Simulation summary

According to transition-state theory on optB88-vdW//r2SCAN+rVV10, the reaction Ru(PhEt)(Et-chd·H)* + H2 → RuH(PhEt)(Et-chd·H)* + H* (with that H on an atom that held the fragment) on a-HfO2 with 6.7 OH groups per nm² after chemisorption of Ru(PhEt)(Et-chd) at a surface O-H site to form O-Ru(PhEt)(Et-chd·H)* (1.19 nm² surface unit cell, gas-phase pressure of 10 Pa) (remark: not checked against measurements; a lower path may exist; one patch of a glass that a learned potential made; the precursor's own reaction is doubtful; with estimated vibrations) has a log10(k/s⁻¹) from the adsorbed state at 250 °C of 0.0.